fluorinated monoclinic HfO2(-111), with 18.3 F per nm², then modified (O replaced by 2 F: 2.3 per nm²), recoil ejection of HfF4 from the surface, whole-group outward normal kick of HfF4 (shared ligands counted), surface bonds 3 Hf-F + 2 F-Hf, Hf depth 1.52 Å below the highest atom, 1.31 nm² cell at 0 K
functional: HSE06 on r²SCAN geometries
remark: not checked against measurements
unrelaxed removal energy of neutral HfF4 (all atoms fixed): 10.35 eV